Simulation summary

## short-circuited Nb(111)/wurtzite AlN(0001)/Nb(111) capacitor, 8 cation planes thick, bcc Nb strained to fit the film, abrupt single-domain model, planes counted from the interface that the polarization points away from
r2SCAN+rVV10 results
remark: not checked against measurements; an electrode reconstructed
out-of-plane polar off-centering of cations relative to anions in cation plane 7: 0.59 Å
out-of-plane polar off-centering of cations relative to anions in cation plane 8: 0.63 Å

## MoN(0001)/w-Al0.86Sc0.14N(0001)/MoN(0001) junction in short circuit with N termination of both electrodes, 8 cation monolayers (ML), ordered zigzag-chain arrangement of the rarer cation, NiAs-type MoN lattice-matched to the film by strain, ideal abrupt interfaces, one domain, counting starts at the interface at the tail of P
r2SCAN+rVV10 results
remark: not checked against measurements; an electrode reconstructed
out-of-plane polar off-centering of cations relative to anions in cation plane 7: 0.57 Å
out-of-plane polar off-centering of cations relative to anions in cation plane 8: 0.62 Å